Ba1 Tl2 (P6_3/mmc) | DFT (r2SCAN) | formation enthalpy: -0.51 eV/atom
Hf2 N2 O1 (P1) | DFT (r2SCAN) | formation enthalpy: -2.46 eV/atom
Al1 P3 Sr3 (Cmce) | r2SCAN+rVV10 | formation enthalpy: -1.26 eV/atom
Ca2 Co1 Sn2 (C2/m) | DFT (r2SCAN) | formation enthalpy: -0.47 eV/atom
Al3 La12 Sc1 (P4/mmm) | DFT (r2SCAN) | formation enthalpy: -0.14 eV/atom
Ag1 In7 Mg4 (C2/m) | DFT (r2SCAN) | formation enthalpy: -0.07 eV/atom
C6H8N4 (Pna2_1) | r2SCAN+rVV10 | formation enthalpy: -0.07 eV/atom
Bi1 Mn2 O12 Sr3 Ti2 (C2/m) | r2SCAN+U | formation enthalpy: -2.75 eV/atom